Compound & System & Method & Remark & Result \\
\hline
the first transition state in the aqueous cleavage of the Si-Si bond of SiH(SiH3)(OH)-SiH3 (a cluster model of silicon) by acid hydrolysis with H3O⁺ & 3 further explicit waters, etchant at 1 mol/L, associative path; at this point: Si-O forms and H transfer & ωB97M-V/SMD//B3LYP-D4 & - & Wiberg bond index of the Si–Si bond to the leaving group 0.98; IAO atomic charge at the Si centre 0.61 e; intrinsic atomic orbital (IAO) charge of the departing silicon 0.38 e; WBI of the forming Si–O bond 0.17 \\
a shorted capacitor of tetragonal (P4mm) PbZr0.5Ti0.5O3 (001) between SrO-ended SrRuO3(001) electrodes & 17 cation planes thick, ending in (Zr,Ti)O2, ordered alloy, cubic perovskite SrRuO3 strained to fit the film, abrupt single-domain model, planes counted from the interface that the polarization points away from & r²SCAN+rVV10 & not checked against measurements & polar cation–anion off-centring along the film normal in cation layer 1 0.32 Å; polar cation–anion off-centring along the film normal in cation layer 2 0.35 Å; polar cation–anion off-centring along the film normal in cation layer 3 0.28 Å; polar cation–anion off-centring along the film normal in cation layer 4 0.36 Å; polar cation–anion off-centring along the film normal in cation layer 5 0.28 Å; polar cation–anion off-centring along the film normal in cation layer 6 0.37 Å \\
low-cristobalite SiO$_2$(101) (single-silanol coverage: 4.9 nm⁻²) & band of the symmetric Hf-C stretch of CH bonded to two C and Hf (mixed with the skeletal bend at N bonded to two C and Hf; skeletal bend at HfH bonded to five C, N and O; 2 modes per cell) at the reacting site after the step O-Hf(C5H5)(NMe2)2* → O-HfH(C5H5)(NMe2)* + MeN=CH2 (earlier: HfCp(NMe2)3 binds at O-H and loses NMe2 as HNMe2), in-plane cell area of 1.6 nm² & r²SCAN+rVV10 & the product may have lower forms & average length of the stretching bonds 2.466 Å; Cartesian harmonic force constant k coupling the two atoms along their bond 3.8 eV/Å² \\
gas-phase DI channel e⁻ + SnF(OH)$_2$ → 2e⁻ + Sn(OH)$_2$⁺ + F & - & PBE0-D3(BJ)//ωB97X-D3(BJ) & not checked against measurements & thermochemical threshold at 0 K 12.20 eV \\